First-principles data

Task: estimate the SCAN result for Li8In (I4/mmm) (on the lattice of Li8Ag) (remark: doubtful: the k-mesh, or the interpolation on it, may be too coarse).
Answer: mean density of states in a window of roughly ±0.2 eV centred on EF 0.371 states/eV per atom

Q: What does PBEsol give for Bi2 I1 La1 O4 (#123)?
A: The computed bandgap energy is 1.24 eV.

Q: What does vdW-DF2 give for R-niobium pentoxide (#12) (+1% biaxial strain in the (010) plane)?
A: The computed minimum direct band gap is 2.834 eV.
Experimentally, unstrained Nb2O5 (orthorhombic, Pbam) has a band gap of 3.5 eV.

Task: estimate the r2SCAN+D3(BJ) result for V3Se2Te4 (P3m1).
Answer: computed bandgap energy 0.00 eV

Task: estimate the r2SCAN result for Au1 Ca2 Mg1 N1 (#123) (on the lattice of Ca2MgZnN).
Answer: bulk modulus 59 GPa

Task: estimate the SOGGA result for Ba1 K1 P1 (#216) (remark: doubtful).
Answer: hole conductivity effective mass (directional harmonic mean) 1.186 m0

Q: What does HSE06 give for As2 Cs1 Mg4 Sb1 (#123) (-1% biaxial strain in the (100) plane)?
A: The unit-cell edge length c is 11.05 angstrom, the crystallographic density Dx is 3.657 g/cm^3, the mean nearest-neighbour distance is 2.832 angstrom, the shortest Mg–neighbor distance in the first coordination shell is 2.621 angstrom, the longest Mg bond length in the first coordination shell is 3.212 angstrom and the (100) out-of-plane strain is 0.295 %.

Task: estimate the PBEsol result for ordered Al₀.₇₅Ga₀.₂₅PS₃Se (#1) (-1% biaxial strain in the (001) plane).
Answer: electron effective mass m* 0.66 m0

Task: estimate the PBEsol result for Lu1 Mn2 Sn2 (#139) (-4.5% biaxial strain in the (100) plane, other dimensions held) (remark: not the ground state).
Answer: mean density of states in a window of roughly ±0.2 eV centred on EF 0.922 states/eV per atom, spin polarization ratio near the Fermi energy 13.69 %, maximum spin magnetic moment on a single atom 3.025 μ_B, strain-induced change in total energy 47.90 meV/atom and average in-plane stress (tensile positive) -9.007 GPa

Task: estimate the MN15-L result for Ca1 Sn2 (#166).
Answer: mean density of states in a window of roughly ±0.2 eV centred on EF 0.222 states/eV per atom and mean magnitude of the group velocity on the Fermi surface 4.577 10⁵ m/s

Task: estimate the r2SCAN result for silica (#4) (+1.5% shear strain between [100] and [010]).
Answer: hole conductivity effective mass (directional harmonic mean) 2.700 m0, strain-induced change in total energy 0.310 meV/atom and tangential stress 0.406 GPa

Q: What does PBEsol+SOC give for Ag2 Al4 Co1 Ni1 (#99) (on the lattice of Ru2CoNiAl4)?
A: The magnetic moment per atom is 0.07 μB per atom.

Task: estimate the PBEsol result for Ba2 Bi2 Cd1 (#36).
Answer: cell volume per atom 38.4 Å³/atom

Task: estimate the r2SCAN+D3(BJ) result for LaSiTe3 (P-31m) (remark: doubtful).
Answer: hole conductivity effective mass (directional harmonic mean) 0.872 m0

Q: What does r2SCAN give for Hf3 O10 V2 (#166)?
A: The ΔEf is -3.20 eV atom⁻¹.

Task: estimate the PBEsol+DMFT result for Ta4Nb3 (P6/mmm).
Answer: maximum dynamically screened moment of a d shell in the paramagnetic state 0.036 μ_B, maximum instantaneous local moment of a d shell 1.721 μ_B and QP mass enhancement 1.030